Calculated properties

When orthorhombic AlPtSc (Pnma, no. 62) is calculated with r²SCAN, the ε1 at 633 nm is -0.27 and the imaginary relative permittivity (2nk) at 633 nm is 16. We ran r²SCAN on monoclinic Ir2BaAs2 (C2/c, no. 15) and found that its ε1 at 633 nm is 2.9 and its imaginary relative permittivity (2nk) at 633 nm is 14. We ran r²SCAN on orthorhombic IrSe2 (iridium diselenide) (Pnma, no. 62) and found that its ε1 at 633 nm is 9.2 and its imaginary relative permittivity (2nk) at 633 nm is 14. We ran r²SCAN on cubic RhRuScSb (F-43m, no. 216) and found that its ε1 at 633 nm is 13 and its imaginary relative permittivity (2nk) at 633 nm is 20. When monoclinic Rb2Po5 (C2/m, no. 12) is calculated with r²SCAN+rVV10, the ε1 at 633 nm is 7.2 and the imaginary relative permittivity (2nk) at 633 nm is 15. We ran r²SCAN on Zn4GaAl (F-43m) and found that its ε1 at 633 nm is -53 and its imaginary relative permittivity (2nk) at 633 nm is 16. We ran r²SCAN+rVV10 on Zr2Te (C2/m) and found that its ε1 at 633 nm is 2.8 and its imaginary relative permittivity (2nk) at 633 nm is 15. When IrTe2 (P-3m1) is calculated with r²SCAN+rVV10, the ε1 at 633 nm is 3.2 and the imaginary relative permittivity (2nk) at 633 nm is 13. When monoclinic Ga2Ni4Mg3 (C2/m, no. 12) is calculated with r²SCAN, the ε1 at 633 nm is -7.2 and the imaginary relative permittivity (2nk) at 633 nm is 14. When rhombohedral Zn2Au2Pd3 (R-3m, no. 166) is calculated with r²SCAN, the ε1 at 633 nm is -6.7 and the imaginary relative permittivity (2nk) at 633 nm is 18. When tetragonal AlPrGe (I41md, no. 109) is calculated with r²SCAN, the ε1 at 633 nm is 1.9 and the imaginary relative permittivity (2nk) at 633 nm is 20. We ran r²SCAN on Pd3GeSe (Pmc21) and found that its ε1 at 633 nm is -0.68 and its imaginary relative permittivity (2nk) at 633 nm is 18. We ran r²SCAN on tetragonal Pt2RuLa3 (P4/mmm, no. 123) and found that its ε1 at 633 nm is 3.5 and its imaginary relative permittivity (2nk) at 633 nm is 23. When orthorhombic PdSc2Se (Cmcm, no. 63) is calculated with r²SCAN, the ε1 at 633 nm is 0.24 and the imaginary relative permittivity (2nk) at 633 nm is 10. We ran r²SCAN on hexagonal GaIn2Mg6 (P-62m, no. 189) and found that its ε1 at 633 nm is -28 and its imaginary relative permittivity (2nk) at 633 nm is 46. When orthorhombic Pt2NiV (Pmmn, no. 59) is calculated with r²SCAN, the ε1 at 633 nm is -3.0 and the imaginary relative permittivity (2nk) at 633 nm is 57. When tetragonal AuAgHf2 (P4mm, no. 99) is calculated with r²SCAN, the ε1 at 633 nm is 8.0 and the imaginary relative permittivity (2nk) at 633 nm is 21. We ran r²SCAN on orthorhombic Mn2ScCP (Cmcm, no. 63) and found that its ε1 at 633 nm is 1.7 and its imaginary relative permittivity (2nk) at 633 nm is 22. We ran r²SCAN on YAg6Sn6 (Immm) and found that its ε1 at 633 nm is -14 and its imaginary relative permittivity (2nk) at 633 nm is 26. When Ti2V2Pd (I4/mmm) is calculated with r²SCAN, the ε1 at 633 nm is -6.5 and the imaginary relative permittivity (2nk) at 633 nm is 26. When tetragonal Zn8Au5Ag (I-4, no. 82) is calculated with r²SCAN, the ε1 at 633 nm is -20 and the imaginary relative permittivity (2nk) at 633 nm is 23. We ran r²SCAN on tetragonal ZnRh5Sc2Ge2 (P4/mbm, no. 127) and found that its ε1 at 633 nm is -1.3 and its imaginary relative permittivity (2nk) at 633 nm is 19. We ran r²SCAN on V5W4Mn (P4/mmm) and found that its ε1 at 633 nm is 0.16 and its imaginary relative permittivity (2nk) at 633 nm is 25. When AgZnGaAl2 (P21/m) is calculated with r²SCAN, the ε1 at 633 nm is -32 and the imaginary relative permittivity (2nk) at 633 nm is 25.